DFT results

HSE06's form (at 20% exact exchange) with spin-orbit coupling gives Rb5CuO2S (P4/mmm) (plane: (1 0 0), donors: 25, acceptors: 25, bias: 0.3, share: 20, permittivity: 23.9) a calculated offset of the lowest direct gap above the band gap of 0.02 eV and a m*_DOS,e (n side) of 0.79 m0.

HSE06 with spin-orbit coupling predicts that InAsSe (Cmc21) (donors: 5, acceptors: 5, bias: 0.3) has a calculated offset of the lowest direct gap above the band gap of 0.12 eV and a m*_DOS,e (n side) of 0.81 m0.